Compound & Space group & System & Functional & Remark & Result \\
\hline
KEuPdO3 & C2/m & Sr substituting for Eu, 1 in 6 & PET-OMat-S+D3(BJ) (machine-learned potential) & - & substitution energy E$_{sub}$ 1.22 eV \\
Pd$_5$BiSe$_2$ & - & Sb atom occupying a Bi lattice site in a sheet, 1/4 substitution & r2SCAN+SOC & - & density of states N(E) averaged over approximately E$_F$ ± 0.4 eV 0.533 states/eV per atom \\
trigonal CsCrVCl$_6$ & P312, no. 149 & neutral Li interstitial, 27-atom simulation cell, with respect to the elemental phases & PBEsol & - & formation energy -1.55 eV \\
trigonal IrRhCoCu & P3m1, no. 156 & Ni atom occupying a Co lattice site, 1/9 substitution & BEEF-vdW & doubtful: it includes the strain energy of another functional's geometry & substitution energy E$_{sub}$ 0.12 eV \\
hexagonal Zr$_3$Ti$_3$SiAs$_2$ & P-62m, no. 189 & (10-10) facet, d$_{slab}$ = 17.9 Å & MACE-MPA-0 (machine-learned potential) & - & surface energy γ 1.64 J/m2 \\
tetragonal SrCuF$_4$ & I4/mcm, no. 140 & - & r2SCAN+D3(BJ) & - & computed max. energy gap near E$_F$ 2.647 eV; computed energy separation between the highest filled and lowest empty states 2.337 eV \\
monoclinic YSbS$_3$ & P2$_1$/m, no. 11 & (010) facet, d$_{slab}$ = 8.1 Å & HISS & - & computed lowest direct bandgap 2.710 eV \\
triclinic Pb$_3$S$_2$Te & P-1, no. 2 & I atom occupying a Te lattice site, 1/4 substitution & PBEsol & doubtful & substitution energy E$_{sub}$ -0.12 eV \\